Cu3AgCd2Si2Te8 (#5) | HSE06 hybrid DFT | energy of mixing from Cu2CdSiTe4 and Ag2CdSiTe4 in the I-42m structure 3.751 meV/atom
Nb2GaC (R-3m) | PET-OMat-S (machine-learned potential) | volume 14.8 Å³ per atom